According to transition-state theory on r²SCAN+rVV10 (no better than guessing on published processes), the initial uptake of MoCl5 after the inhibitor 1-hexyne (100 Pa; a layer with a one-molecule gap in each cell wherever it stays) on bare Mo(110) versus amorphous SiO2 with 4.1 OH per nm² (precursor at 10 Pa) (remark: this method missed its lab check on sticking probabilities; first steps on ideal surfaces, not a film's selectivity; one patch of a glass that a learned potential made; the limits are for a further step that takes 1 s or no time; the slab has a lower form; this approach missed its lab check on selectivity; uptake on Mo(110) is rough; uptake on SiO2 may be too low) has a lower limit of log10 of the uptake rate on Mo(110) over that on SiO2 (400 °C) of -1.1, a lower limit of log10 of the uptake rate on Mo(110) over that on SiO2 (550 °C) of -3.4, a upper limit of log10 of the uptake rate on Mo(110) over that on SiO2 (400 °C) of 1.5 and a upper limit of log10 of the uptake rate on Mo(110) over that on SiO2 (550 °C) of 1.3.